Calculated properties

Crystal  Space group  Case  Method  Remark  Result
a-Al2O3 (7.2 OH/nm²)  -  reaction [C2H3O2]* + AlMe2(OiPr) → Me* + [C2H3O2]AlMe(OiPr)* (AlMe2(OiPr) = isopropoxodimethylaluminium) at a full inhibitor layer of acetic acid (bound by AcOH + OH* → C2H3O2* + H2O; 5.4 per nm²), A = 1.11 nm² per cell  r2SCAN+rVV10  not checked against measurements; one patch of a glass that a learned potential made; the reference layer relaxed to a lower form; the slab has a lower form  transition-state level, with the zero of energy at the separated reactants 0.68 eV; ΔE‡ (from the adsorbed state) 2.20 eV; energy of the adsorbed products relative to the separated reactants 0.11 eV
methylated a-SiO2 (SiOCH model) with 2.8 Si-CH3 and 1.4 OH per nm²  -  reaction acetone → C3H6O(CH3)* (in which the surface's Si-C bond parts, with what it took from the surface in brackets), 10 Pa gas pressure, 1.45 nm² cell  transition-state theory on HSE06-D3(BJ)//r2SCAN+rVV10  r2SCAN+rVV10 missed its lab check on sticking probabilities; one patch of a glass that a learned potential made; the slab may have a lower form; with estimated vibrations  log10(r_net / s⁻¹) per site at 150 °C, competing reactions neglected -28.5; log10(r_net / s⁻¹) per site at 250 °C, competing reactions neglected -23.2; log10(r_net / s⁻¹) per site at 350 °C, competing reactions neglected -19.5; log10(r_net / s⁻¹) per site at 450 °C, competing reactions neglected -16.9
InGaZnO4  P2/m  Sn on Ga's site next to interstitial F, with its cations ordered, in its lowest form at each charge  hybrid DFT (HSE06)  the supercell may bias an open shell's anisotropy; not checked against measurements  slope of defect formation energy vs. (001) biaxial tensile strain, charge state +1, Fermi level at VBM -148 meV/%; formation energy strain slope, uniaxial tension ∥ [100], q = +1, E_F − E_VBM = 0 -54 meV/%
N3≡Si• dangling bond near the Si3N4/Al0.25Ga0.75N polar-face interfaces  -  5.1 Å into the amorphous Si3N4 from interface 2, the N face, (000-1), of Al0.25Ga0.75N against Si3N4, total charge +1, reaction: Si-H + H on an anion → bare Si + H2  r2SCAN + transition-state theory with a kT/h prefactor  one path at one site in one model; the H2 is bound to the site; the reactants have a lower arrangement; not checked against measurements  lg(k_f/s⁻¹), ZPE-corrected, at 125 °C -8.1; lg(k_f/s⁻¹), ZPE-corrected, at 400 °C 0.7
O at the coincidence interface of Ru(0001) with two sheets of graphene  -  one solute atom per 0.82 nm², matched at 13:16 surface cells, rotated by 13.9°, graphene strained by -1% and -1%  RPBE+D4  the same calculation in r2SCAN missed its lab check; an idealized interface, with no sites tried inside the graphene  Rice-Wang strengthening energy per solute atom (negative if embrittling) with the solute on the graphene fracture surface 2.94 eV
silicon-I  -  (Sb(Si) + N(i)) complex, charge +1, spin 1/2, about Cs symmetry, nucleus: N with 3 Si at 1.73 to 1.77 Å, part of the defect, 1.73 Å from the atom with the most spin  DD-PBE0 on HSE06 geometries  sensitive to the k-mesh  ¹⁴N nuclear quadrupole coupling constant -2.48 MHz; integrated spin magnetization in the atom's Voronoi volume 0.018 electrons
(001) silicon with a SiO2 overlayer  -  Si dangling bond (backed by three Si, a model of the Pb1 centre) with added Br near the interface, 0.7 Å from interface 2 on the Si side  hybrid DFT (HSE06)  one site in one model; the site was built around H, so may be tight; a lower structure may be missing; not checked against measurements  energy released on binding a free Br atom, with the defect in charge state 0 both before and after 2.82 eV; binding energy E_b with respect to a free Br atom (E_F at the Si VBM, E_b > 0 if bound) 2.82 eV; binding energy referenced to a single Br atom in vacuum (Fermi level midway between the Si VBM and CBM, positive for exothermic binding) 2.82 eV; bromine binding energy referenced to the free atom for a Fermi level at the silicon conduction band edge (positive when bound) 2.64 eV
HNMe2 adsorbed on bare Ir(111)  -  coverage 0.98 per nm², intact  rev-vdW-DF2  -  length of the shortest adsorbate-to-surface N-Ir bond 2.20 Å
wurtzite AlN alloyed with B at 16.7% of the cation sites  -  film orientation (0001), +3% biaxial strain, single quasi-random Al40B8N48 supercell, lowest unconstrained path located for switching 48 formula units  DFT-LDA  not checked against measurements  barrier height for polarization switching 68.9 meV per formula unit
the aqueous cleavage of the Si-Ge bond of Si(OSiH3)2(GeH3)-GeH3 (a cluster model of SiGe under its native oxide) by HF2⁻  -  3 further explicit waters, etchant at 1 mol/L, associative path  LC-ωPBE-D3(BJ)/SMD//B3LYP-D4  this method missed its lab check  Gibbs free energy change from the separated reactants to the product complex at 25 °C -85.6 kJ mol⁻¹
short-circuited V(110)/HfO2(001)/V(110) capacitor with a polar Pca2_1 film  -  single-domain ferroelectric 8 cation planes thick, misfit taken up by straining bcc V, abrupt interfaces, taking P = 0 for cubic fluorite  PBEsol with a finer k-mesh on r2SCAN+rVV10 geometries  the same calculation in r2SCAN+rVV10 missed its lab check; includes any change in the interface's bonding  Φ_n(P away from electrode) − Φ_n(P toward electrode) 0.29 eV
dissociation of adsorbed C2H4 into 2 adsorbed CH2 on Si-terminated PtSi(011) (lattice parameters b < a < c)  -  -  RPBE//rev-vdW-DF2  not checked against measurements  Δ_rE for separately adsorbed species 1.52 eV
rhombohedral InGaZnO4 (R3m) with Hf substituting for 25% of the Ga (3.1×10²¹ dopants per cm³)  -  crystal with separate Ga and Zn layers, neutral dopants in a periodic supercell, undoped r2SCAN lattice parameters, without SOC  TASK on r2SCAN geometries  the same calculation in HSE06 missed its lab check  conduction-electron optical mass m_opt 0.633 m_e; plasma energy E_p without background dielectric screening 2.58 eV
dissociation of Ta(NH3)I2* into Ta(NH3)I* and I* on N-terminated ε-TaN(10-11)  -  -  optB88-vdW//rev-vdW-DF2  this method puts whole depositions too far uphill  Δ_rE for separately adsorbed species -0.16 eV
the gas-phase dissociation Ti(CH2SiMe3)Cl3⁻ → TiCl3⁻ + CH2SiMe3  -  -  ωB97M-V//ωB97X-D3(BJ)  not checked against measurements  energy change on dissociation at 0 K 2.61 eV
the gas-phase dissociative ionization e⁻ + CF3CH2CHF2 → CF3CH2CHF + F⁺ + 2 e⁻  -  parent molecule: 1,1,1,3,3-pentafluoropropane  r2SCAN-D4//ωB97X-D3(BJ)  -  thermochemical threshold at 0 K 22.45 eV
the reaction Ru(CH3NC(CH3)NCH2)* → Ru* + CH3NC(CH3)NCH2* on Ru(0001)  -  -  optB88-vdW//rev-vdW-DF2  the same calculation in rev-vdW-DF2 missed its lab check  forward activation barrier from the adsorbed reactant 0.45 eV
cubic Mo (molybdenum)  Im-3m  Cr on Mo's site at the 1/2⟨111⟩ edge dislocation, b = 1/2⟨111⟩, line direction ⟨112⟩, slip plane (110), defect spacing of 7.7 Å along the line  RPBE on PBEsol geometries  the same calculation in r2SCAN missed its lab check in other metals  dislocation binding energy E_b (E_b > 0 means attraction) 0.65 eV
cleavage of chlorine from surface-bound SiCl2I2, with SiClI2 and Cl both staying adsorbed, on tetragonal MoSi2(112) terminated by silicon  -  -  optB88-vdW//rev-vdW-DF2  the same calculation in rev-vdW-DF2 missed its lab check; the path may rise further; the barrier may be far too high, as the path may not begin at the reactant's lowest pose; only an estimate, as no saddle converged  transition-state energy relative to the gas-phase reactant -0.64 eV
AlCl3 adsorbed on GaN(0001), with three F for every four top Ga atoms  -  coverage 0.95 per nm², intact  r2SCAN+rVV10  not checked against measurements; partly dissociated, with a bond stretched by over 18%; the slab has an unscreened polarization field; at best metastable, as a reacted form is lower in r2SCAN+rVV10; a bond of the surface opens  binding energy relative to ½ Al2Cl6 (negative = more stable than ½ Al2Cl6) -2.96 eV
the gas-phase ion-pair formation e⁻ + YCl2(NEtMe) → YCl2⁻ + NEtMe⁺ (rearranged) + e⁻  -  -  B2GP-PLYP-D3(BJ)//ωB97X-D3(BJ)  not checked against measurements  thermochemical threshold at 0 K 7.44 eV
gas-phase dissociation RuCpH → RuH + Cp  -  -  CCSD(T)//ωB97X-D3(BJ)  not checked against measurements; some of this molecule's thresholds have a large triples correction  bond dissociation energy at 0 K 4.08 eV
HfF4(100) with one added HfF4 unit  -  reaction Hf* + 4 F* + HCOOH(g) → HfF3(HCOO)(g) + HF(g) at the added Hf atom (originally bonded to 6 F), 1.52 nm² cell  r2SCAN+rVV10  this method missed its lab check on which materials etch  overall reaction energy per atom removed 2.30 eV
reaction Si2* → 2 Si* on Ru/Si-terminated CsCl-type RuSi(110)  -  -  r2SCAN+rVV10//rev-vdW-DF2  not checked against measurements  Δ_rE for separately adsorbed species 0.46 eV
adsorbate-free (111) surface of CoSi2 whose outermost trilayer is Si-Co-Si  -  reaction SiMe3(NMe2) → SiMe3* + NMe2* (SiMe3(NMe2) = (dimethylamino)trimethylsilane), A = 1.10 nm² per cell  rev-vdW-DF2//r2SCAN+rVV10  r2SCAN+rVV10 missed its lab check on barriers  ΔE‡ (from the adsorbed state) 1.27 eV; transition-state level, with the zero of energy at the separated reactants 0.35 eV
gas-phase EI fragmentation pathway GeCl3I + e⁻ → GeCl3 + I⁺ + 2e⁻  -  -  ωB97M-V//ωB97X-D3(BJ)  not checked against measurements  thermochemical threshold at 0 K 12.75 eV
orthorhombic ZrSi (zirconium monosilicide)  Cmcm  Zr(Si)  PBEsol + dilute-defect thermodynamics  not checked against measurements  low-temperature effective formation energy at exact stoichiometry 5.22 eV
dissociation of adsorbed CH3N(C)CH2 into adsorbed CH3N(C)CH and H on W(110)  -  -  optB88-vdW//rev-vdW-DF2  the same calculation in rev-vdW-DF2 missed its lab check  forward activation barrier from the adsorbed reactant 0.58 eV
single gas-phase pair of neutral Li and Ca atoms  -  lowest electronic state found, relative to the separated-atom limit  scalar-relativistic LDA  not checked against measurements  V(r = 0.07 Å) 7768.6 eV; V(r = 0.1 Å) 4620.9 eV; V(r = 0.125 Å) 3264.8 eV; V(r = 0.15 Å) 2430.5 eV; V(r = 0.2 Å) 1489.6 eV; V(r = 0.25 Å) 981.0 eV
bare β-Si3N4(0001)  -  surface Si atom (bonded to 3 N, and to O of the adsorbate; 0.2 Å below the adsorbate-free surface's top heavy atom) beside reacted acetic acid (split into C2H3O (on N and Si) and OH (on Si)), coverage 0.67 per nm²  HSE06 ΔSCF on r2SCAN+rVV10 geometries  its lab check passed, but had no case like this; the surface is metastable, as it has a lower form; other products may be lower  Si 2p3/2 core-level binding energy (CLBE, from the surface's pre-adsorption vacuum level, aligned to one measured peak) 107.93 eV; silicon 2p3/2 core-electron binding energy shift (ΔCEBE) from the same level in the substrate 1.12 eV
wurtzite zinc oxide  P6_3mc  O(i), charge +1, spin 1/2, about C1 symmetry, nucleus: Zn with 4 O at 1.91 to 2.07 Å, 2.07 Å from the atom with the most spin, mean of 2 alike  DD-PBE0 on HSE06 geometries  -  ⁶⁷Zn electric quadrupole coupling e²qQ/h 39.6 MHz; integrated spin magnetization in the atom's Voronoi volume 0.007 electrons
orthorhombic NbCoSi  Pnma  r²SCAN geometry, b < a < c setting  PBEsol + Boltzmann transport with a constant mean free path  the same calculation in r2SCAN missed its lab check; the mean Hall coefficient's sign depends on the scattering that is assumed  weak-field ordinary Hall coefficient at 295 K with the magnetic field along the a axis -6.63 ×10⁻¹⁰ m³/C; weak-field ordinary Hall coefficient at 295 K with the magnetic field along the b axis 11.2 ×10⁻¹⁰ m³/C; ordinary part of the weak-field Hall coefficient at 295 K for H//c (R_H < 0 if electron-like) 13.0 ×10⁻¹⁰ m³/C; ordinary Hall coefficient R_0 in the weak-field limit at 295 K, averaged over directions (negative for electron-like carriers) 5.86 ×10⁻¹⁰ m³/C